DFT results

At the ωB97M-V//r2SCAN+rVV10 level, Zr(NEt2)4 adsorbed on α-cristobalite SiO2(101) with 4.9 single silanols per nm² (coverage 0.61 per nm², intact) (remark: the same calculation in r2SCAN+rVV10 missed its lab check; at best metastable, as a reacted form is lower in r2SCAN+rVV10) shows an adsorption energy (negative if bound) of -1.24 eV.